DFT results

crystal, symmetry, system, theory, remark, result
amorphous HfO2 on an amorphous InGa3Zn2O8 substrate, -, Hf atom (bonded to 6 O at 2.04 to 2.22 Å; 5.2 Å from the defect's centre; at the interface) at an O vacancy with added N (charge +4; spin moment 1 μB; at the interface) in a stack, PBEsol ΔSCF on HSE06 geometries, atoms' shifts narrowly missed their lab check; one small model of the interface; includes a wider rearrangement of the stack; atoms move off their sites; the frozen core made Hf's shifts 21% too large in test molecules, initial-state part of the Hf 4f shift (relative to the mean line inside the amorphous HfO2 without the defect) 0.38 eV; final-state (screening) part of the Hf 4f shift (relative to the mean line inside the amorphous HfO2 without the defect) -0.01 eV
alpha-Al2O3, "R-3c, rhombohedral", "Hg(Al), spin state with total moment 2 μB for defect charge +1 and 1 μB for defect charge 0", HISS, such values missed their lab check, emission width at 0 K (electron capture at charge +1) 0.64 eV; emission width at 0 K (hole capture at charge 0) 0.60 eV
hydroxylated monoclinic HfO2(-111) with terminal and bridging OH densities of 2.3 and 2.3 nm⁻² respectively, -, "gain peak (mostly the C-H stretch of CH3 bonded to Al and Hf; the higher in wavenumber of 2 such) in the infrared difference spectrum (after less before, reacting groups only, field normal to the surface, 20 cm-1 line width) of the step O-H* + AlMe3 → O-AlMe2* + CH4, slab model with a cell area of 1.3 nm²", r2SCAN+rVV10, not checked against measurements; the product may have lower forms, "infrared intensity gained (per cell, as that of one line of the same height) 16 km/mol"
amorphous HfSiO4, -, "reaction Hf-O + CH3OH → Hf-OCH3 + H-O of one molecule with one Hf-O bond, at one 1.87 Å bond picked for a low product, with the attacked Hf bonded to 6 O, and the leaving O to 2 Hf at an angle of 149° to the bond", PBE0-D3(BJ) on r2SCAN+rVV10 geometries, a learned potential made the glass; the attacked bond doesn't fully break, computed gap of the cell at Γ (at the transition state) 6.57 eV; computed gap of the cell at Γ (in the product) 6.66 eV
reaction AlH3(N(CH3)3)* → AlH2(N(CH3)3)* + H* on Al/Ir-terminated IrAl(110) precovered with 2.9 CH2CHCH2 per nm², -, periodic surface cell of 1.02 square nanometres, harmonic transition-state theory on RPBE//rev-vdW-DF2, "only an estimate, as no saddle converged; may be too fast, as any rise to the separated fragments isn't counted", "log10 of the reaction probability per collision from the gas (300 °C, if the layer doesn't block it) 0.0"
non-crystalline In-Zn oxide of metal composition In:Zn = 1:5, -, "O atom (bonded to 2 In and 2 Zn; 3.08 Å from the defect) at interstitial H (charge +1; as a hydroxyl; nearest metals Zn at 2.2 Å, Zn at 2.3 Å, Zn at 2.4 Å, Zn at 2.5 Å and Zn at 2.6 Å)", DFT (r2SCAN), such values missed their lab check; a learned potential made the glass, quadrupole coupling C_Q of ¹⁷O 2.31 MHz; field-gradient asymmetry η 0.60
"In-Ga-Zn oxide (amorphous, 1:2:1 metal atomic ratio)", -, "10 non-hydroxyl O atoms (those within 4 Å of the defect) at interstitial H (charge +1; as a hydroxyl; nearest metals Ga at 2.5 Å, In at 2.7 Å, In at 3.0 Å, Zn at 3.0 Å and Ga at 3.1 Å)", DFT (r2SCAN), "not checked against measurements; a learned potential made the glass; without the cell's charged background, about 0.2 eV higher per unit of positive charge", mean initial-state O 1s binding-energy shift (relative to the same atoms without the defect) 0.21 eV
"In-Ga-Zn oxide (amorphous, 10:1:1 metal atomic ratio)", -, "In atom (bonded to 6 O; 3.17 Å from the defect) at interstitial H (charge +1; as a hydroxyl; nearest metals In at 2.7 Å, In at 2.7 Å, In at 2.7 Å, In at 3.2 Å and In at 3.2 Å)", DFT (r2SCAN), "such values missed their lab check, which had only other elements; a learned potential made the glass; the structure isn't a minimum in HSE06; the sign means little, as η is near 1", quadrupole coupling C_Q of ¹¹⁵In 310 MHz; field-gradient asymmetry η 0.95
Mo monomer at a close-packed step on Ag(100), -, -, DFT-PBEsol, "the same calculation in r2SCAN+rVV10 missed its lab check on metal adatoms; the adatom is metastable, as it's lower once it enters or rearranges the surface", "adsorption energy at the step's foot, from the free atom (negative if bound) -3.016 eV"
O-substituted two-Si-backed N dangling bond in the interface region of Si3N4 on Si(001), -, "a-Si3N4 side of interface 1, d = 0.4 Å", hybrid DFT (HSE06), one site in one model; shallow levels aren't counted, stable charge across the gap of Si 0.00 e
the reaction OC(O)CHC(O)O* → OC(O)CC(O)O* + H* on Pt(111), -, -, harmonic transition-state theory on rev-vdW-DF2, this method missed its lab check on barriers, "log10 of the forward rate constant in s⁻¹ (200 °C) 6.5; log10 of the forward rate constant in s⁻¹ (300 °C) 7.8; log10 of the forward rate constant in s⁻¹ (400 °C) 8.7; log10 of the backward rate constant in s⁻¹ (300 °C, per site at unit coverages) 6.8"
(2×2)-O_hcp/Ru(0001) at θ_O = 0.25, -, "surface Ru atom (bonded to O and 9 Ru, and to Cl of the adsorbate; 1.1 Å below the adsorbate-free surface's top heavy atom; one of 4 alike) beside reacted SiMeCl3 (split into CH3ClSi (on O and Ru) and 2 × Cl (on Ru)), adsorbate coverage of 0.99 per nm²", PBEsol ΔSCF on r2SCAN+rVV10 geometries, "its lab check passed, but had no case like this; other products may be lower", "core-level Ru 3d5/2 binding energy (from the Fermi level, calibrated to one measured line) 280.10 eV; core-level Ru 3d5/2 binding-energy shift (relative to the substrate's own line) 0.11 eV"
homogeneous gas reaction in which Ru(C6H6) oxidatively adds CH4 to afford RuH(C6H6)(CH3), -, -, transition-state theory with Eckart tunneling on PW6B95-D3(BJ)//ωB97X-D3(BJ) (ωB97X-V for some structures), "the same calculation in ωB97M-V missed its lab check on rates; spin-contaminated; a lower saddle may exist; needs a change of spin, so may be far slower; a far lower saddle may exist; may be far slower at low pressure; a path in another spin may be far faster", "log10 of the rate constant in cm³ molecule⁻¹ s⁻¹ (100 °C, singlet path, high-pressure limit) -15.8; log10 of the rate constant in cm³ molecule⁻¹ s⁻¹ (200 °C, singlet path, high-pressure limit) -15.1; log10 of the rate constant in cm³ molecule⁻¹ s⁻¹ (300 °C, singlet path, high-pressure limit) -14.6; log10 of the rate constant in cm³ molecule⁻¹ s⁻¹ (400 °C, singlet path, high-pressure limit) -14.2"
amorphous In-Zn oxide (In:Zn = 1:2), -, "random O atom, defect-free", r2SCAN with a full core hole, such values missed their lab check; a learned potential made the glass, "scatter (1σ) of the centroid of the O K-edge absorption (over 56 sites) 0.23 eV; centroid of the O K-edge absorption (over 528 to 548 eV, with 1 eV broadening, calibrated to ZnO's measured peak, mean over the 4 sites where it's bonded to 2 In and 1 Zn) 538.19 eV; centroid of the O K-edge absorption (over 528 to 548 eV, with 1 eV broadening, calibrated to ZnO's measured peak, mean over the 17 sites where it's bonded to 2 In and 2 Zn) 538.46 eV; centroid of the O K-edge absorption (over 528 to 548 eV, with 1 eV broadening, calibrated to ZnO's measured peak, mean over the 6 sites where it's bonded to 3 In and 1 Zn) 538.40 eV; centroid of the O K-edge absorption (over 528 to 548 eV, with 1 eV broadening, calibrated to ZnO's measured peak, mean over the 19 sites where it's bonded to 1 In and 3 Zn) 538.38 eV; centroid of the O K-edge absorption (over 528 to 548 eV, with 1 eV broadening, calibrated to ZnO's measured peak, mean over the 3 sites where it's bonded to 4 Zn) 538.61 eV"
VSi2, P6222, "C40 structure, in shear on (0001) along [01-10], other stresses relaxed", DFT (r2SCAN), -, strain energy (at 21% shear strain) 230.6 meV/atom; strain energy (at 22.8% shear strain) 263.1 meV/atom; strain energy (at 24.5% shear strain) 290.1 meV/atom
α-cristobalite SiO2(101) with 4.9 single silanols per nm², -, "etch step (*NH)Si(CH3)3 + HCl(g) → *NH2 + SiCl(CH3)3(g) (HCl breaking the last Si-N back bond), 1.63 nm² cell", r2SCAN+rVV10, the saddle covers only a later part of the step, Si-Cl distance at the transition state (a bond that the reaction forms) 2.36 Å; N-H distance at the transition state (a bond that the reaction forms) 1.02 Å; Cl-H distance at the transition state (a bond that the reaction breaks) 2.50 Å; Si-N distance at the transition state (a bond that the reaction breaks) 2.33 Å
3R-MoS2, R3m, "interstitial Pd, with the pure elements as reservoirs", r2SCAN+rVV10 with HSE06 band edges, a lower state may be missing; not checked against measurements, formation energy with Fermi level in mid gap 1.35 eV; most stable charge with Fermi level in mid gap 0.00 e
reconstructed bare β-Si3N4(0001), -, "one impact of a neutral 25 eV O atom, normal impact, 0.1 Å off the highest Si site, straight-line path 0.10 Å from an Si 0.6 Å beneath the top and 1.66 Å from an N at the top, slab temperature 0 K", r2SCAN molecular dynamics, "not checked against measurements; one trajectory, not a mean", "number of the slab's bonds left broken (between the atoms that remain, after relaxing) 3; number of new bonds in the slab (between the atoms that remain, after relaxing) 4"
ZrC, "Fm-3m, cubic", "solute Au atoms, chemical potentials bounded by the elemental phases or spontaneous vacancy formation, competing compounds not considered", PBEsol on r2SCAN geometries, not checked against measurements, "equilibrium activation energy of diffusion as an interstitial, from its most stable site (Zr-rich) 7.12 eV; equilibrium activation energy of diffusion as an interstitial, from its most stable site (C-rich) 6.15 eV"
ordered Hf0.5Zr0.5O2, "Pc, monoclinic", "nearest-neighbor Si(Hf)–Sc(Hf) pair, polar orthorhombic phase, Hf and Zr in alternate (001) planes, charge -1, C1 symmetry, local vibrational mode: the 3rd highest of 3", PBEsol at r2SCAN's lattice, "its lab check passed, but had no case like this; the structure may be metastable in r2SCAN; may lie within the host's longitudinal optical band", harmonic wavenumber 775 cm-1
4H-SiC, P63mc, "C on Si's site next to vanadium (V, which isn't a vacancy) on Si's site, 4H polytype, charge +1, Cs symmetry, local vibrational mode: the 4th highest of 6 found about its light atoms, mostly of atoms other than the defect's C, in a phonon gap", DFT (r2SCAN), "the defect has a further local mode, which wasn't calculated", "share of the mode's kinetic energy (on a C 1.67 Å from the defect's C, the higher in share of 2 such) 0.31; share of the mode's kinetic energy (on a C 1.67 Å from the defect's C, the lower in share of 2 such) 0.14; share of the mode's kinetic energy (on a C 1.68 Å from the defect's C) 0.12; share of the mode's kinetic energy (on a C 1.66 Å from the defect's C) 0.08; share of the mode's kinetic energy (on a nearby C, the higher in share of 2 such) 0.04; share of the mode's kinetic energy (on a nearby V) 0.03"
clean (100) surface of germanium with p(2×2) ordering of buckled dimers, -, "surface Ge atom (bonded to 3 Ge, and to Cl of the adsorbate; 0.5 Å below the adsorbate-free surface's top heavy atom) beside reacted Si2Cl6 (split into Cl5Si2 (on Ge) and Cl (on Ge)), adsorbate coverage of 0.78 per nm²", r2SCAN ΔSCF on r2SCAN+rVV10 geometries, "its lab check passed, but had no case like this; a 3p hole stands in for the 3d one; other products may be lower", "core-level Ge 3d5/2 binding energy (from the vacuum level of the adsorbate-free surface, calibrated to one measured line) 34.32 eV; core-level Ge 3d5/2 binding-energy shift (relative to the substrate's own line) 0.52 eV; initial-state part of the Ge 3d5/2 shift (relative to the substrate's own line) 0.32 eV; final-state (screening) part of the Ge 3d5/2 shift (relative to the substrate's own line) 0.20 eV"
ordered ZnSe0.25S0.75, "P-43m, cubic", "B(S), alloy with an ordered atomic arrangement", DD-RSH-CAM, -, emission width at 300 K (electron capture at charge 0) 0.41 eV
interstitial O in non-crystalline InGaZnO4, -, "at a site where it rests at charge 0 as a peroxide ion, with O bonded to Ga at 2.04 Å, Zn at 2.16 Å, In at 2.27 Å, and O bonded to Ga at 2.06 Å, Ga at 2.15 Å, In at 2.42 Å, Fermi level at the conduction band minimum, against ½O2", DD-PBE0, "a learned potential made the glass; not checked against measurements, and a related check on crystals missed; one site in one model; includes a lasting rearrangement of the glass", formation energy (charge -2) -1.97 eV